Calculated properties

We ran PET-OMat-S (machine-learned potential) on Al4As2PSb (Pmm2, #25) (+1% biaxial strain in the (001) plane) and found that its E_strain is 1.575 meV per atom and its mean in-plane stress (negative in compression) is 1.016 GPa.

When NaSr3BiO6 (R-3c) (+2.4% uniaxial strain along [1-100]) is calculated with PBE0@PBE, the calculated E_g is 3.93 eV.

When Au (Fm-3m, #225) (-2.25% biaxial strain in the (001) plane, other dimensions held) is calculated with PBEsol, the average nearest-neighbour interatomic distance is 2.821 Å, the min. Au–1NN distance is 2.821 Å and the longest Au bond length in the first coordination shell is 2.854 Å.

When As3B2Ga (P3m1, #156) is calculated with PBEsol, the cell volume per atom is 16.4 Å3/atom.

When orthorhombic perovskite BaO3Ti is calculated with GW (G0W0 from PBE), the calculated E_g is 3.72 eV. Experimentally, BaO3Ti (perovskite, P4mm) has a band gap of 3.3 eV (approximate).

We ran r2SCAN on Nb (Im-3m, #229) and found that its mean density of states in a window of roughly ±0.2 eV centred on E_F is 1.447 states/eV per atom and its average band velocity magnitude at E_F is 5.826 10⁵ m/s.

When Cd3Mn2Te5 (R-3m, #166) is calculated with MACE-MPA-0 (machine-learned potential) (remark: not the ground state), the isotropic shear modulus μ (Hill approximation) is 13.35 GPa, the E_Hill is 36.36 GPa, the elastic modulus C11 is 67.66 GPa, the elastic modulus C12 is 32.22 GPa, the elastic modulus C13 is 31.77 GPa and the elastic modulus C33 is 68.73 GPa.

When ilmenite NaO3Sb (-0.5% biaxial strain in the (0001) plane) is calculated with r2SCAN, the electron band mass is 0.41 m_0.